Simulation summary

EAM (force field) run on Co₂PdPt₄ (I4mm) finished: bulk modulus B0 = 249 GPa